Calculated properties

pristine iridium (111) substrate, Mo atom (in Cl2MoO; bonded to O and 2 Cl, and to 2 Ir of the surface) of the adsorbed product of the step MoO2Cl2 → MoOCl2* + O*, coverage 0.98 per nm²; r²SCAN ΔSCF on r²SCAN+rVV10 geometries (remark: not checked against measurements; the product may have lower forms; less sure for a transition metal in a compound); Mo 3d5/2 CLS (reference: Mo bonded to 2 O and 2 Cl in MoO2Cl2 gas, adsorbate-free surface WF added): -4.70 eV; ΔEB(Mo 3d5/2), initial-state part (vs. Mo bound to 2 O and 2 Cl in gas-phase MoO2Cl2, adsorbate-free surface WF added): -0.60 eV; final-state (screening) part of the Mo 3d5/2 shift (relative to Mo bonded to 2 O and 2 Cl in gaseous MoO2Cl2, after adding the adsorbate-free surface's work function): -4.10 eV